Simulation summary

Crystal & Case & Theory & Remark & BE(Ti 2p3/2) relative to the Fermi edge with single-line experimental calibration [eV] \\
\hline
bare TiSi$_2$ (001) substrate (C54 phase) & surface Ti atom (bonded to H and 8 Si, and to Si of the adsorbate; level with the adsorbate-free surface's top heavy atom) beside reacted SiH2I2 (split into SiH2 (on Si and Ti) and 2 × I (on Ti)), 0.64 nm⁻² coverage & PBEsol ΔSCF on r²SCAN+rVV10 geometries & its lab check passed, but had no case like this; the thin slab distorts; the surface is metastable, as it has a lower form; its calibration, in a metal, may not carry over; other products may be lower & 453.82 \\
O-terminated TiN(111) (1 ML of O on the sites of the next N layer, with H on one third of the O atoms) & surface Ti atom (bonded to H and 3 O, and to 2 Cl and Mo of the adsorbate; 0.8 Å above the adsorbate-free surface's top heavy atom) beside intact adsorbed MoCl5, 1.08 nm⁻² coverage & r²SCAN ΔSCF on r²SCAN+rVV10 geometries & its lab check passed, but had no case like this; an idealized termination; may be in another magnetic state; its calibration, in a metal, may not carry over; a bond of the surface opens; may include a change of magnetic state & 454.89 \\